compound; symmetry; case; method; remark; result
Ag4AuSn; Amm2, orthorhombic; -; BEEF-vdW; -; density of states within about 0.2 eV of the Fermi level 0.250 states/eV per atom
CdPSSe2; -; 2D sheet; r²SCAN; -; electron affinity 4.05 eV
anticotunnite Li2S; -; (010)-oriented surface, 3.8-Å-thick slab; HSE06; -; computed band gap 3.51 eV
Hf2S5Se3Zr2; P3m1, trigonal; sulfur-site phosphorus (site 5 of 5), on 1 of 15 sublattice sites; r2SCAN+D3(BJ); doubtful; "net spin moment of the cell 0.125 μB; largest spin moment on one atom 0.042 μB"
Ag2AlZn5; I4/mmm, tetragonal; neutral vacancy on the silver sublattice, 32-atom simulation cell; HSE12s; -; density of states within about 0.4 eV of the Fermi level 0.253 states/eV per atom
MgCd2HgS4; Pm; Sb substituting for Mg, 1 in 4; r²SCAN; -; "lattice constant a 6.735 Å; lattice constant b 4.251 Å; lattice constant c 7.090 Å; mean distance from the doped site to its 4 nearest neighbours 2.648 Å; change in volume per atom 2.116 %"
ZrRu2Ge2; I4/mmm; -; AM05; doubtful: it includes the strain energy of another functional's geometry; formation energy -0.46 eV per atom
Fe2Ge; I4/mmm, tetragonal; -; r2SCAN+rVV10; doubtful: it includes the strain energy of another functional's geometry; formation energy 0.00 eV per atom